{"formula": "bare Si(100) slab with p(2×2) dimer buckling", "case": "surface Si atom (bonded to 3 Si, and to Hf of the adsorbate; 0.2 Å below the adsorbate-free surface's top heavy atom; one of 2 alike) beside reacted HfCl4 (split into Cl2Hf (on Si) and 2 × Cl (on Si)), surface concentration Γ = 0.85 nm⁻²", "xc": "r²SCAN ΔSCF on r²SCAN+rVV10 geometries", "remark": "its lab check passed, but had no case like this; other products may be lower", "BE(Si 2p3/2) relative to E_vac of the surface prior to adsorption (single-line experimental calibration) [eV]": 103.93, "Si 2p3/2 binding energy shift relative to the substrate peak [eV]": -0.32, "initial-state contribution to the substrate-referenced silicon 2p3/2 binding-energy shift [eV]": -0.33, "relaxation contribution to the Si 2p3/2 chemical shift with respect to the substrate peak [eV]": 0.01}
{"formula": "α-cristobalite SiO2(101) with 4.9 single silanols per nm²", "case": "Si atom (in Cl5Si2; bonded to 3 Cl and Si) of the adsorbed product of the step O-H* + Si2Cl6 → O-Si(SiCl3)Cl2* + HCl (SiCl3 = trichlorosilyl), coverage 0.61 per nm²", "xc": "PBEsol ΔSCF on r²SCAN+rVV10 geometries", "remark": "its lab check passed, but had no case like this; the product may have lower forms", "BE(Si 2p3/2) relative to E_vac of the surface prior to adsorption (single-line experimental calibration) [eV]": 108.60, "Si 2p3/2 binding energy shift relative to the substrate peak [eV]": 0.20}